DFT results

Within B2GP-PLYP-D3(BJ)//ωB97X-D3(BJ), the gas-phase dissociative ionization e⁻ + LaEt2(OH) → LaEt(OH) + C2H5⁺ + 2 e⁻ (remark: not checked against measurements) is found to have a thermochemical threshold at 0 K of 10.60 eV.